Within PBEsol+U+V (U and V by linear response), LiTi2Cl6 [R3] (element: Ti) is found to have a maximum local magnetic moment (PBEsol+U+V) of 1.49 μB.
triclinic Bi4Mn2Fe2O11 [P1] (element: Mn) was studied in PBEsol+U+V (U and V by linear response), where its maximum local magnetic moment (PBEsol+U+V) equals 4.05 μB.
tetragonal MnZrV2O8 [I-4m2] (element: Mn) was studied in PBEsol+U+V (U and V by linear response), where its maximum local magnetic moment (PBEsol+U+V) equals 4.28 μB.
Within PBEsol+U+V (U and V by linear response), O3-LiFeO2 (element: Fe) is found to have a maximum local magnetic moment (PBEsol+U+V) of 3.94 μB.
cubic V2SiO4 [Fd-3m] (element: V) was studied in PBEsol+U+V (U and V by linear response), where its maximum local magnetic moment (PBEsol+U+V) equals 2.21 μB.
Within PBEsol+U+V (U and V by linear response), triclinic LiV4O5 [P-1] (element: V) is found to have a maximum local magnetic moment (PBEsol+U+V) of 2.20 μB.
Within PBEsol+U+V (U and V by linear response), monoclinic MgFe(SO4)2 [C2/m] (element: Fe) is found to have a maximum local magnetic moment (PBEsol+U+V) of 3.45 μB.
triclinic FeS2O6F2 [P-1] was studied in PBEsol+U+V (U and V by linear response), where its maximum local magnetic moment (PBEsol+U+V) equals 3.50 μB.
monoclinic MnFeF6 [C2/c] (element: Mn) was studied in PBEsol+U+V (U and V by linear response), where its maximum local magnetic moment (PBEsol+U+V) equals 3.94 μB.
Within PBEsol+U+V (U and V by linear response), orthorhombic FeF3 [Pnma] (element: Fe) is found to have a maximum local magnetic moment (PBEsol+U+V) of 3.98 μB.
tetragonal Rb2NaNiF6 [I4/mmm] (element: Ni) was studied in PBEsol+U+V (U and V by linear response), where its maximum local magnetic moment (PBEsol+U+V) equals 0.84 μB.
Within PBEsol+U+V (U and V by linear response), orthorhombic FeO [Immm] (element: Fe) is found to have a maximum local magnetic moment (PBEsol+U+V) of 3.45 μB.
Within PBEsol+U+V (U and V by linear response), triclinic Ca5Mn2O7 [P-1] (element: Mn) is found to have a maximum local magnetic moment (PBEsol+U+V) of 4.32 μB.
Within PBEsol+U+V (U and V by linear response), monoclinic NaCuNiF6 [Pc] (element: Ni) is found to have a maximum local magnetic moment (PBEsol+U+V) of 1.69 μB.
Within PBEsol+U+V (U and V by linear response), monoclinic Li3Ni2RuO6 [C2] (element: Ru) is found to have a maximum local magnetic moment (PBEsol+U+V) of 1.68 μB.
Within PBEsol+U+V (U and V by linear response), orthorhombic TiOF [Pmn21] (element: Ti) is found to have a maximum local magnetic moment (PBEsol+U+V) of 0.68 μB.
Within PBEsol+U+V (U and V by linear response), monoclinic CoFeF6 [P21/c] (element: Co) is found to have a maximum local magnetic moment (PBEsol+U+V) of 3.98 μB.
rhombohedral NaMoO2 [R-3m] (element: Mo) was studied in PBEsol+U+V (U and V by linear response), where its maximum local magnetic moment (PBEsol+U+V) equals 1.73 μB.
Within PBEsol+U+V (U and V by linear response), CaMn(CO3)2 [R-3] is found to have a maximum local magnetic moment (PBEsol+U+V) of 4.30 μB.
Within PBEsol+U+V (U and V by linear response), tetragonal spinel Mn3O4 (element: Mn) is found to have a maximum local magnetic moment (PBEsol+U+V) of 4.07 μB.
Within PBEsol+U+V (U and V by linear response), tetragonal MnV2O4 [I41/a] (element: V) is found to have a maximum local magnetic moment (PBEsol+U+V) of 4.06 μB.
triclinic CuMnO3 [P-1] (element: Mn) was studied in PBEsol+U+V (U and V by linear response), where its maximum local magnetic moment (PBEsol+U+V) equals 2.73 μB.
MnO2 [I4/m] (element: Mn) was studied in PBEsol+U+V (U and V by linear response), where its maximum local magnetic moment (PBEsol+U+V) equals 2.78 μB.
monoclinic CaCu2F7 [C2/c] (element: Cu) was studied in PBEsol+U+V (U and V by linear response), where its maximum local magnetic moment (PBEsol+U+V) equals 1.11 μB.